trigonal LaPdSn (P31m, no. 157) was studied in TM, where its density of states within about 0.4 eV of the Fermi energy equals 0.405 states/eV per atom.
Within r²SCAN, Cd incorporated on the Ca sublattice in tetragonal CaSc2Pt3 (P4/mmm, no. 123) (substitution level 1/4) is found to have a density of states within about 0.4 eV of the Fermi energy of 0.455 states/eV per atom.
Sb incorporated on the Sn sublattice (next to 2 S and 4 Se) in monoclinic HfSnSSe3 (P2/m, no. 10) (substitution level 1/4) was studied in rev-vdW-DF2, where its density of states within about 0.4 eV of the Fermi energy equals 0.301 states/eV per atom.
Within HISS, monoclinic Sc6PTe3Se2 (C2/m, no. 12) is found to have a density of states within about 0.4 eV of the Fermi energy of 0.338 states/eV per atom.
trigonal PdF3 (P321, no. 150) was studied in LDA, where its density of states within about 0.4 eV of the Fermi energy equals 0.554 states/eV per atom.
Within r²SCAN, Ni incorporated on the Fe sublattice (site 4 of 4) in tetragonal Fe13Co2Pt (P4/mmm, no. 123) (doped with 3.85% nickel) is found to have a density of states within about 0.4 eV of the Fermi energy of 0.472 states/eV per atom, a spin polarisation near the Fermi level of -44.25 %, a net μ_spin per cell of 78.73 Bohr magnetons and a largest single-site spin moment (m_max) of 3.002 Bohr magnetons.
Within rVV10, S incorporated on the Te sublattice in monoclinic Cu2Te (C2/m, no. 12) (substitution level 1/8) is found to have a density of states within about 0.4 eV of the Fermi energy of 0.260 states/eV per atom.
Within HSE06, As incorporated on the Si sublattice in cubic Sc3SiC (Pm-3m, no. 221) (substitution level 1/7) is found to have a density of states within about 0.4 eV of the Fermi energy of 0.400 states/eV per atom.
Within r2SCAN+D3(BJ)-ATM, CaMg3Cu3 (P63/m) is found to have a density of states within about 0.4 eV of the Fermi energy of 0.350 states/eV per atom.
Sn8Ge7Si (P3m1) was studied in r2SCAN+SOC (remark: doubtful), where its density of states within about 0.4 eV of the Fermi energy equals 0.121 states/eV per atom.
Pt4SSe4Te3 (P1) was studied in rVV10, where its density of states within about 0.4 eV of the Fermi energy equals 0.345 states/eV per atom.
Within HSE06, In incorporated on the Ir sublattice (site 3 of 3) in monoclinic RuIr3 (C2/m, no. 12) (substitution level 1/24) is found to have a density of states within about 0.4 eV of the Fermi energy of 0.647 states/eV per atom.
CaMg6Y (P4/mmm) was studied in r²SCAN, where its density of states within about 0.4 eV of the Fermi energy equals 0.685 states/eV per atom.
Pd incorporated on the Cu sublattice (12-fold site) in rhombohedral Cu7Al6 (R-3m, no. 166) (substitution level 1/28) was studied in r²SCAN (remark: doubtful), where its density of states within about 0.4 eV of the Fermi energy equals 0.287 states/eV per atom.
Within HSE06, Zn incorporated on the Al sublattice in orthorhombic CaAuAl2 (Cmcm, no. 63) (substitution level 1/16) is found to have a density of states within about 0.4 eV of the Fermi energy of 0.285 states/eV per atom.
In experiments on FePt3 (Pm-3m), the ordered moment is 3.3 μB (for Fe). Within r²SCAN, FePt3 (P4/mmm) is found to have a density of states within about 0.4 eV of the Fermi energy of 0.710 states/eV per atom and a largest single-site spin moment (m_max) of 3.626 Bohr magnetons.